First-principles data

At the HSE level, CsNaTe [P4/nmm, #129] shows a theoretical direct gap E_g^dir of 2.89 eV.
At the HSE level, LaSiTe3 [P21/c] shows a theoretical direct gap E_g^dir of 2.22 eV.
According to HSE, ZrSn2O6 [P-31m] has a theoretical direct gap E_g^dir of 5.00 eV and a theoretical band gap with SOC of 5.00 eV.
At the HSE level, BiBrCdSe2 [Pnma, #62] shows a theoretical direct gap E_g^dir of 2.20 eV and a theoretical band gap with SOC of 1.68 eV.